DFT results

otherwise H-covered Si(001)-2×1, band of the symmetric Ge-H stretch of GeH3 bonded to Ge (2 modes per cell) at the reacting site after the step Ge2H6(g) → GeH3* + GeH3* (at the two atoms of one dimer (bare Ge and bare Ge)), 2.4 nm² cell
functional: PBEsol
remark: the product may have lower forms
harmonic wavenumber (intensity-weighted mean): 2060 cm-1

β-silicon nitride (P6₃/m), oxygen-for-nitrogen substitution complexed with a carbon-for-silicon substitution, charge -2, C1 symmetry, local vibrational mode: the 2nd highest of 2 found about its light atoms, in a phonon gap
functional: r2SCAN
remark: its lab check passed, but had no case like this; may lie within the host's longitudinal optical band
harmonic wavenumber: 761 cm-1
harmonic wavenumber (¹³C in place of ¹²C at the defect's C): 754 cm-1

α-cristobalite SiO2(101) with 4.9 single silanols per nm², band of the Si-Cl stretch of Cl bonded to Si (mixed with the skeletal bend at Si bonded to two C, Cl and O; one mode per cell) at the reacting site after the step O-H* + SiMe3Cl → O-SiMe2Cl* + CH4, 1.6 nm² cell
functional: r2SCAN+rVV10
remark: such values missed their lab check in r2SCAN+rVV10; the product may have lower forms
harmonic wavenumber: 461 cm-1
harmonic wavenumber with D in place of H: 444 cm-1

corundum (aluminum oxide), silicon-for-aluminum substitution complexed with a carbon-for-aluminum substitution, charge +2, C3 symmetry, local vibrational mode: the highest of 2, 2-fold degenerate
functional: PBEsol at r2SCAN's lattice
remark: its lab check passed, but had no case like this
harmonic wavenumber (80-site cell, one k-point): 1385 cm-1

HfO2 (Pca21), N on O's site next to interstitial H, charge 0, at a 3-fold site of O, C1 symmetry, local vibrational mode: the 2nd highest of 3, a bend or wag of H across its bond to N
functional: r2SCAN
harmonic wavenumber: 945 cm-1
harmonic wavenumber (¹⁵N in place of ¹⁴N at the defect's N): 942 cm-1

2H-WSe2 (P63/mmc), vacancy of W next to interstitial H, 2H polytype, at the measured lattice, charge -1, C2v symmetry, local vibrational mode: the 3rd highest of 3, a bend or wag of H across its bonds to W and W
functional: PBEsol
remark: the ground state's spin is unsure; may depend on the cell's size and k-points
harmonic wavenumber: 734 cm-1